With DFT-HSE06, we obtain for a (001) slab of tetragonal Sc-Ta compound Sc8Ta (space group I4/mmm, No. 139) (9.0 Å film) a theoretical band-gap energy of 0.00 eV.